Simulation summary

PBEsol+D3(BJ) run on orthorhombic AgCsSe₄(001) slab (space group P2₁2₁2₁), 13.9 Å film finished: IP = 3.77 eV
DFT-PBEsol run on orthorhombic Ir₃Co₃Cr₂ (space group Fmmm) (remark: doubtful) finished: Poisson's ratio νH in the Hill approximation = 0.193, polycrystalline P-wave velocity = 5.845 km/s, transverse acoustic velocity vT in polycrystalline form = 3.605 km/s, Debye characteristic temperature from elastic data = 516.7 K
r²SCAN+rVV10 run on Fe3Si4 (space group C2/m) finished: E_f = -0.08 eV per atom
SevenNet-0+D3(BJ) (machine-learned potential) run on monoclinic La₂HFCl₄ (space group C2/m) (remark: doubtful: it relaxed to a cell whose proportions differ from the given one's by over 8%) finished: E_f = -2.57 eV per atom
DFT-HSE06 run on tetragonal Sr₂TeH₂(100) slab (space group I4/mmm), 8.2 Å film finished: IP = 2.84 eV
vdW-DF run on orthorhombic GaRuSr₄O₈ (space group Cmmm) (remark: not the ground state; doubtful: it includes the strain energy of another functional's geometry) finished: E_f = -2.53 eV per atom
DFT-PBEsol run on tetragonal ZnSc₄(101) slab (space group I4/mmm), 6.4 Å film finished: work function = 3.06 eV
DFT-PBEsol run on PbCuY, (10-10) slab, about 8 Å thick finished: computed band-gap energy = 0.00 eV
DFT-HSE06 run on Zr2MoSi2 (space group P4/mbm), Ga substituting for Si, 1 in 12 finished: average DOS within approximately ±0.4 eV of the Fermi level = 0.282 states/eV per atom
PET-OMAD-S+D3(BJ) (machine-learned potential) run on tetragonal NbCs₂SeCl₅ (space group I4mm) finished: lowest optical-branch frequency at the BZ center (negative for an imaginary mode) = 51.54 1/cm
DFT-r2SCAN run on Ti2IrCo (space group R-3m), Rh substituting for Co, 1 in 8 finished: lattice parameter a = 4.327 Å, unit-cell parameter c = 10.60 Å, average distance from the impurity site to the 8 nearest atoms = 2.686 Å, relative change in mean atomic volume = 0.575 %
DFT (LDA) run on monoclinic HgCsBrI₂(010) slab (space group P2₁/m), 10.1 Å film finished: IP = 6.17 eV
DFT-r2SCAN run on BaSrCdAs2 (space group Cmc21), (100) surface, 4.5 Å film finished: computed band-gap energy = 1.15 eV
DFT-PBEsol run on L12 Cu₃Pd (space group Pm-3m), Ge-on-Cu substitution (Ge_Cu), 1 in 24 finished: ΔE_sub = -1.00 eV
DFT-HSE06 run on CoNi2Al4 (space group R-3m) finished: average DOS within approximately ±0.4 eV of the Fermi level = 0.170 states/eV per atom
DFT-HSE06 run on tetragonal In₅YLa₄ (space group P4/mmm) (remark: doubtful: it includes the strain energy of another functional's geometry) finished: E_f = -0.63 eV per atom